Computed values

the gas-phase reaction CH2CHCHCCCH2 → CH2CCHCCCH2 + H
functional: rev-vdW-DF2//PBE0-D3(BJ)
remark: not checked against measurements
enthalpy of reaction at 298 K: 379.7 kJ mol⁻¹

gas-phase formation of WH(O)2Cl and SiH3SiH2Cl from WO2Cl2 and Si2H6 via ligand exchange
functional: r2SCAN-D4//ωB97X-D3(BJ)
remark: not checked against measurements
ΔH_rxn at 298 K: 52.6 kJ mol⁻¹

CuCl + SiCl3 → Cu + SiCl4 (abstraction, gas phase)
functional: ωB97M-V//ωB97X-D3(BJ)
remark: this method missed its lab check on transition metals' reaction enthalpies
ΔH_rxn at 298 K: -93.4 kJ mol⁻¹
reaction Gibbs energy ΔrG at 100 °C and 1 bar: -71.1 kJ mol⁻¹
reaction Gibbs energy ΔrG at 200 °C and 1 bar: -65.2 kJ mol⁻¹
reaction Gibbs energy ΔrG at 300 °C and 1 bar: -59.4 kJ mol⁻¹
reaction Gibbs energy ΔrG at 400 °C and 1 bar: -53.7 kJ mol⁻¹

the gas-phase reaction Al(CH3CH(CH2)CH3)2(CH3) → Al(CH3CH(CH2)CH3)(CH3CHCH2)(CH3) + CH3
functional: optB88-vdW//PBE0-D3(BJ)
remark: not checked against measurements
enthalpy of reaction at 298 K: 294.4 kJ mol⁻¹